Simulation summary

Task: estimate the r2SCAN result for an O atom occupying a F lattice site (O_F) (site 4 of 4) in GaAl2F9 (Cmmm) (1 in 18).
Answer: total spin magnetic moment of the cell 1 μ_B and maximum local spin moment 0.743 μ_B

Task: estimate the HSEsol result for a N atom occupying an O lattice site (N_O) (site 1 of 4) in Mg4CdCuO6 (P2/m) (16.7% N) (remark: doubtful).
Answer: total spin magnetic moment of the cell 2 μ_B

Task: estimate the PBEsol result for an Ag atom occupying a Mn lattice site (Ag_Mn) in MnN2O6 (Pa-3) (1 in 4).
Answer: total spin magnetic moment of the cell 14 μ_B and maximum local spin moment 4.273 μ_B

Q: What does PBEsol give for a neutral vacant Te site (Va_Te) in ReSTe (I-4m2) (24-atom cell) (remark: doubtful)?
A: The total spin magnetic moment of the cell is 0.111 μ_B and the maximum local spin moment is 0.040 μ_B.

Q: What does PBEsol give for a neutral vacant Zn site (Va_Zn) in zinc-blende ZnS (F-43m) (32-atom cell) (remark: doubtful: the moment doesn't fit the electron count, so bands are partly filled on this k-mesh)?
A: The total spin magnetic moment of the cell is 0.877 μ_B and the maximum local spin moment is 0.084 μ_B.

Q: What does PBE+D3 give for Cd substituting for In in InGaAl2O6 (R3) (1 in 4)?
A: The total spin magnetic moment of the cell is 1 μ_B and the maximum local spin moment is 0.122 μ_B.

Q: What does MS2 give for a neutral interstitial F atom (F_i) in cuprite copper(I) oxide (24-atom cell) (remark: doubtful)?
A: The total spin magnetic moment of the cell is 0.998 μ_B.

Task: estimate the vdW-DF-cx result for a vanadium atom occupying a Zr lattice site (site 1 of 2) in HfZr3O8 (Immm) (1 in 6).
Answer: total spin magnetic moment of the cell 1 μ_B and maximum local spin moment 0.988 μ_B

Task: estimate the PBEsol result for a neutral H interstitial in Sr3AsCl3 (Pm-3m) (28-atom cell).
Answer: total spin magnetic moment of the cell 1 μ_B and maximum local spin moment 0.126 μ_B

Task: estimate the PBE result for a neutral Mg vacancy in cubic perovskite RbMgF3 (Pm-3m) (35-atom cell).
Answer: total spin magnetic moment of the cell 2 μ_B and maximum local spin moment 0.188 μ_B

Q: What does LDA give for In substituting for Ge in ilmenite-type MnGeO3 (R-3) (1 in 8)?
A: The total spin magnetic moment of the cell is 1 μ_B and the maximum local spin moment is 4.689 μ_B.

Q: What does PBE give for a P atom occupying an O lattice site (P_O) (site 2 of 4) in LaYTa2O8 (P2) (1 in 16)?
A: The total spin magnetic moment of the cell is 1 μ_B and the maximum local spin moment is 0.368 μ_B.